IrNi5 (space group #189) was studied in HSE03, where its electronic density of states near the Fermi level (within about 0.2 eV) equals 0.472 states/eV per atom, its spin polarization around the Fermi energy equals -54.16 % and its highest spin magnetic moment among all atomic sites equals 0.966 μB.